First-principles data

1. hexagonal La$_{3}$Pt$_{2}$Ga$_{3}$ [P$\bar{6}$2m]: r²SCAN R at λ = 450 nm 45 %, R at λ = 550 nm 60 %, R at λ = 633 nm 66 %, R at λ = 650 nm 66 %